With r2SCAN+rVV10, we obtain for CsAg2I2Cl [Cmcm] a principal component of the electric field gradient at the iodine site of 30.9 ×10²¹ V/m², an iodine electric field gradient (EFG) asymmetry parameter of 0.69, an unsigned quadrupole coupling constant (QCC) of I of 514 MHz, a highest zero-field quadrupole resonance frequency of the I nuclei of 143 MHz, a principal component of the electric field gradient at the chlorine site of 3.83 ×10²¹ V/m² and a chlorine electric field gradient (EFG) asymmetry parameter of 0.42.